Simulation summary

MnCl2(10-14), top Mn atom (originally bonded to 5 Cl) carrying 2 NH2 (the surface has 2 Cl fewer), 1.58 nm² cell | r2SCAN+rVV10 | Bader charge of the Mn atom: 1.40 e | total Bader charge of the ligands: -1.22 e | outward displacement of the Mn atom: -0.08 Å | length of the Mn atom's shortest bond to the surface: 2.47 Å | number of the Mn atom's remaining bonds to the surface: 2